Calculated properties

| formula | system | method | remark | net Bader charge of the reacting W atom at the TS [e] | net Bader charge of the reacting C atom at the TS [e] | net Bader charge of the reacting H atom at the TS [e] |
|---|---|---|---|---|---|---|
| clean tungsten (110) surface | reaction HfCp(NMe2)3 → C11H22HfN3* + H* (by C-H scission; HfCp(NMe2)3 = (cyclopentadienyl)tris(dimethylamido)hafnium), 1.13 nm² cell | r²SCAN+rVV10 | crowded by its periodic images | 0.17 | 0.15 | -0.14 |